Si-I, nickel on a lattice site (Ni_{Si}), charge -2, spin 1, about C3v symmetry, nucleus: Si with 4 Si at 2.36 Å, 5.9 Å from the atom with the most spin, mean of 6 alike by r2SCAN on HSE06 geometries (remark: the isotropic part lacks core polarization) → A_iso(²⁹Si) -15.2 MHz, axial spin-dipolar term b of the ²⁹Si A-tensor (A∥ = a_iso + 2b) -1.67 MHz